DFT results

[r2SCAN] SnO5S [C2/c]: frequency of the highest polar LO mode = 1235 1/cm
[r2SCAN] PbAc3Ga5O14 [P321], at 300 K: median phonon mean free path for heat conduction = 7.5 nm, median phonon group velocity (heat-carrying modes) = 1.9 km/s, median phonon scattering time for heat-carrying modes = 3.4 ps
[r2SCAN+U and HSE06] CaCo3C4O12 [P1]: maximum e_33 over all directions = 0.49 C m⁻², longitudinal d_max = 7.5 pC/N, largest shear piezoelectric modulus d = 17.6 pC/N, absolute value of the hydrostatic piezoelectric modulus d_h = 0.9 pC/N, largest longitudinal piezoelectric voltage constant = 86.0 mV m/N, largest electromechanical coupling k_t² = 1.4 %
[r2SCAN+U and HSE06] Ba2LaMoO6 [C2/m]: frequency ω of the strongest infrared-active mode = 491 1/cm, integrated molar absorption coefficient of the strongest IR band = 2466 km/mol, sum of IR intensities = 13421 km/mol, frequency of the highest polar LO mode = 718 1/cm
[r2SCAN] TlEuMo2O8 (thallium europium molybdenum oxide) [P4/nnc]: vibrational Helmholtz free energy at 50 K = 63 meV/atom, vibrational Helmholtz free energy at 100 K = 59 meV/atom, vibrational Helmholtz free energy at 200 K = 44 meV/atom, vibrational Helmholtz free energy at 298 K = 21 meV/atom, vibrational Helmholtz free energy at 600 K = -86 meV/atom, vibrational Helmholtz free energy at 1000 K = -283 meV/atom
[r2SCAN+U and HSE06] CsFeHPO4F2 [C222_1]: C11 = 90.1 GPa, C12 = 31.0 GPa, C13 = 32.8 GPa, C22 = 68.6 GPa, C23 = 34.5 GPa, C33 = 102 GPa
[r2SCAN] ordered MgSn0.5Ge0.5N2 [Pmn2_1]: mean on-site interatomic force constant (IFC) for Mg = 186 N/m, mean on-site interatomic force constant (IFC) for Sn = 361 N/m, mean on-site interatomic force constant (IFC) for Ge = 423 N/m, mean on-site interatomic force constant (IFC) for N = 272 N/m
[r2SCAN] NbW6Mo [P4/mmm]: ħω_p,a = 6.5 eV, plasma frequency ω_p along c = 6.4 eV
[r2SCAN+rVV10] Ga2Te5 (gallium telluride) [C2/m], at 600 K: median speed of the phonons responsible for heat conduction along the hardest heat-flow direction = 0.84 km/s, median relaxation time of heat-carrying phonons along the lowest-κ direction = 20 ps
[HSE06+SOC] Ag3Sn2Ge3P6 [I-43m], electrons: Seebeck coefficient S at T = 900 K and doping concentration 1e+18 cm⁻³ = -99 uV/K, Seebeck coefficient S at T = 900 K and doping concentration 1e+19 cm⁻³ = -200 uV/K, Seebeck coefficient S at T = 900 K and doping concentration 1e+20 cm⁻³ = -234 uV/K, Seebeck coefficient S at T = 900 K and doping concentration 1e+21 cm⁻³ = -94 uV/K
[r2SCAN+SOC] ordered GaSb0.125As0.875 [F-43m], electron carriers (remark: The undoped crystal's own electrons and holes change the coefficient by 10 μV/K or more up to 10¹⁸ per cm³ at 900 K, and the second set's often at heavier doping and lower temperature too. Those values hang on the gap, and on giving electrons and holes the same relaxation time. r2SCAN usually makes a gap too narrow. HSE06 gives these bands a gap of 0.83 eV): maximum S²σ/τ at 300 K = 1.7 ×10¹⁰ W/(m K² s), maximum S²σ/τ at 600 K = 10 ×10¹⁰ W/(m K² s), maximum S²σ/τ at 900 K = 27 ×10¹⁰ W/(m K² s)
[r2SCAN+rVV10] Mg3In2S6 [R3]: constant-volume specific heat (Cv, 298 K) = 0.493 kJ/(kg K)
[r2SCAN+rVV10] RbFeS2 (rubidium iron sulfide) [Immm]: E_above_hull = 8 meV/atom, atomisation energy per atom = 4.02 eV per atom, density = 3.29 g cm⁻³ [experiment: RbFeS2 (C2/c): density = 3.21 g/cm³ (X-ray density, X-ray diffraction)]
[r2SCAN] ordered Mg0.75Zn0.25O [Cm], at 300 K: lattice heat conductivity = 35 W/m·K, lattice thermal conductivity without isotope scattering = 37 W/m·K, lattice thermal conductivity at a grain size of 100 nm = 19 W/m·K, lattice thermal diffusivity = 13 mm²/s, constant-volume volumetric heat capacity ρc_v = 2.61 MJ/(m³ K), heat-capacity-weighted anharmonic linewidth (% of frequency) = 0.66
[r2SCAN] stannite Cu2CdSnSe4 [I-42m], Se 3d core level, reference: 2H-NbSe2, in space group 194: XPS binding energy referenced to E_F = 54.14 eV, XPS chemical shift = 1.04 eV, ΔBE (initial-state contribution) = 0.83 eV, screening contribution to ΔE_B = 0.22 eV
[r2SCAN] Sr2InGaS5 (strontium indium gallium sulfide) [Cmc2_1], at 300 K: lattice heat conductivity = 1.3 W/m·K, lattice thermal conductivity without isotope scattering = 1.3 W/m·K, lattice thermal conductivity at a grain size of 100 nm = 1.1 W/m·K, lattice thermal diffusivity = 0.80 mm²/s, constant-volume volumetric heat capacity ρc_v = 1.64 MJ/(m³ K), heat-capacity-weighted anharmonic linewidth (% of frequency) = 3.5